Simulation summary

The reaction SnCl4(g) + H* → SnCl3* + HCl(g) (exchange with a surface group; the two bonds swap partners) at a surface Si atom on Si(001)-(2×1)-H surface (A = 2.36 nm² per surface cell) was studied in transition-state theory on rev-vdW-DF2//r2SCAN+rVV10 (remark: not checked against measurements; a higher saddle may lie on the way; other bonds change too), where its log10 of the rate constant of crossing the barrier in s⁻¹ (from the adsorbed state, 800 °C) equals 8.9 and its log10 of the rate constant of crossing the barrier in s⁻¹ (from the adsorbed state, 1000 °C) equals 9.6.